DFT results

Task: estimate the r2SCAN result for BaAg4La in F-43m, #216.
Answer: enthalpy of formation -0.12 eV/atom

Task: estimate the r2SCAN+rVV10 result for NbSi in Pnma, #62 (remark: doubtful: it includes the strain energy of another functional's geometry).
Answer: enthalpy of formation -0.60 eV/atom